First-principles data

| Compound | Space group | Case | Theory | Remark | Activation energy for Ru-vacancy-mediated diffusion at equilibrium under Ru-rich conditions, referenced to the most stable site [eV] | Equilibrium activation energy Q for diffusion via Al vacancies in the Ru-rich limit, measured from its lowest-energy site [eV] | Equilibrium activation energy Q for diffusion via Ru vacancies in the Al-rich limit, measured from its lowest-energy site [eV] | Activation energy for Al-vacancy-mediated diffusion at equilibrium under Al-rich conditions, referenced to the most stable site [eV] |
|---|---|---|---|---|---|---|---|---|
| Ru2Al3 | I4/mmm | dissolved Co, rich limits set by the pure elements or spontaneous vacancies, ignoring other compounds | r²SCAN | this method missed its lab check; this route is in doubt | 6.03 | 2.91 | 3.82 | 7.09 |